When CH3CH(C)CH3 adsorbed on NiAl(110) exposing both Al and Ni atoms is calculated with optB88-vdW//rev-vdW-DF2 (remark: the same calculation in rev-vdW-DF2 missed its lab check), the reaction energy of formation from gaseous CH4 and gaseous H2 is 3.11 eV.
When a polar o-phase (Pca21) HfO2 (101) film with 8 layers of metal ions and vacuum on both sides (polar axis [001], NH occupying surface O sites at a coverage of 3 per 36 Å² on each face) is calculated with r²SCAN+rVV10 (remark: not checked against measurements), the polymorph energy of the bulk from which the slab was cut, measured from the monoclinic (P21/c) bulk is 44.8 meV per cation.
We ran transition-state theory on optB88-vdW//r²SCAN+rVV10 (no better than guessing on published processes) on the initial uptake of bis(2,4-dimethylpentadienyl)ruthenium with no inhibitor on amorphous MoO3 with 4.1 OH per nm² (a model of molybdenum's native oxide) versus amorphous SiO2 with 4.1 OH per nm² (precursor at 10 Pa) (remark: r2SCAN+rVV10 missed its lab check on sticking probabilities; first steps on ideal surfaces, not a film's selectivity; one patch of a glass that a learned potential made; the limits are for a further step that takes 1 s or no time; the slab has a lower form; this approach missed its lab check on selectivity; uptake on SiO2 is rough; uptake on oxidised Mo is rough) and found that its lower bound on log10 of the oxidized Mo:SiO2 uptake-rate ratio at 150 °C is -6.2 and its upper limit of log10 of the uptake rate on oxidized Mo over that on SiO2 at 150 °C is 6.0.
When the ligand transfer F* + NbCl5 → Cl* + NbFCl4, which hands Cl to a top Si atom (originally bonded to 3 O and 1 F) on α-cristobalite SiO2(101) with 4.9 F atoms per nm² (surface unit cell of 1.63 nm²) is calculated with RPBE//r²SCAN+rVV10 (remark: not checked against measurements), the initial-state adsorption energy E_ads (negative values indicate binding) is 0.38 eV, the reaction energy at infinite separation of both reactants and products is 0.26 eV, the reaction energy from the separated reactants to the adsorbed products, before desorption is 0.64 eV and the reaction energy of the product desorption step is -0.38 eV.
When the gas-phase dissociation InH2(tBu) → InH(tBu) + H is calculated with B2GP-PLYP-D3(BJ)//ωB97X-D3(BJ) (remark: not checked against measurements), the bond dissociation energy (BDE) at 0 K is 2.84 eV.
We ran HSE on N at the O position complexed with N at the O position (NO–NO) in wurtzite zinc(II) oxide in #186 (charge -1, spin 1/2, about Cs symmetry, nucleus: Zn with 1 N at 1.93 Å and 3 O at 2.00 to 2.01 Å, 1.93 Å from the atom with the most spin, mean of 2 alike) (remark: the isotropic part lacks core polarization) and found that its ⁶⁷Zn Fermi contact parameter a is -16.1 MHz and its ⁶⁷Zn dipolar hyperfine coupling T (A∥ = a_iso + 2T) is -1.11 MHz.
We ran ωB97M-V//ωB97X-D3(BJ) on anion fragmentation (ZrCl(OH)⁻ → ZrCl + OH⁻, gas phase) (remark: not checked against measurements; a ground state's spin is unsure) and found that its dissociation energy D_0 is 5.05 eV.
When the isolated neutral Cd–Sb diatomic system (energies in the center-of-mass system, collision at zero impact parameter, lowest state found) is calculated with scalar-relativistic LDA (remark: not checked against measurements), the minimum interatomic separation R_min in a collision at 1000 eV is 0.722 angstrom and the minimum interatomic separation R_min in a collision at 3000 eV is 0.523 angstrom.